HSE06 gives TlYS₂ in P3̄m1 a computed band gap of 1.3 eV.
r2SCAN+rVV10 gives CoCl2 in Pbca an E_form of -0.8 eV per atom. As measured, CoCl2 (CdCl2 type, R-3m) has a formation enthalpy of -313 kJ/mol.
r2SCAN+U gives CsFeTiO4 in R32 a largest local moment of 3.67 μB, a saturation magnetic polarisation Js of 0.00 T and a magnetic energy difference ΔE = E_other − EFM (lowest-energy other order) of -294 meV per magnetic atom.
PBE predicts that Sc2Ni3Si4 in Cmce has a mass density of 5.09 g/cm3, a cohesive energy of 5.29 eV per atom and a total density of states (TDOS) at EF of 0.52 per eV per atom.
PBE predicts that V6BeP in Pm-3 has a computed band gap of 0.0 eV.
r2SCAN+rVV10 gives double perovskite Ba₂MgMoO₆ an E_form of -3.0 eV per atom.
r²SCAN gives Hf₂Ir₂PtZn in P3̄m1 a mass density of 16.77 g/cm3, a formation energy with respect to competing phases of 85 meV atom⁻¹, a cohesive energy of 6.54 eV per atom and a total density of states (TDOS) at EF of 0.61 per eV per atom.
HSE06 gives TlUS₃ in R3̄ a computed smallest direct band-gap energy Eg,dir of 1.35 eV.